First-principles data

hybrid DFT (HSE06) predicts that Rb2SeCl4IBr in I4mm (remark: doubtful: it includes the strain energy of another functional's geometry) has a Rb2SeCl4Br2–Rb2SeCl4I2 mixing energy (I4/mmm endmembers as reference) of 3.442 meV atom⁻¹.